First-principles data

According to r²SCAN, the (2-11) surface of Ca8Mn15CoP16 (space group P1) (remark: may be polar) has a surface energy γ of 1.19 J m-2.

At the r2SCAN+rVV10 level, the (110) face of Pt6CuTe (space group Fm-3m) shows a surface energy γ of 1.37 J m-2.

According to r²SCAN, Pt2Ga3Ge (space group Pn-3m) has a B0 of 123 GPa.

At the r²SCAN level, Mo3Ru (space group Pm-3n) shows a D_calc of 10.60 g/cm3, an energy relative to competing phases of 68 meV per atom, an energy of cohesion of 5.73 eV atom⁻¹ and a Fermi-level density of states of 1.00 per eV per atom.